Calculated properties

We ran r2SCAN+rVV10 on the reaction Si-O + HBr → Si-Br + H-O of one molecule with one Si-O bond in B/P co-doped amorphous silica (3 B and 2 P per 14 Si, Si$_{28}$B$_{6}$P$_{4}$O$_{75}$ supercell) (at one 1.63 Å bond picked as typical, with the attacked Si bonded to 4 O, and the leaving O to 2 Si at an angle of 141° to the bond) (remark: the glass is a bond-switching model) and found that its ΔE$_{ZPE}$ (free gas + empty glass → pre-reactive complex) is 0.06 eV, its transition-state ΔZPE with respect to the free molecule and the bare glass is 0.08 eV and its ΔE$_{ZPE}$ for the reaction (starting from the free gas and the empty glass) is 0.15 eV.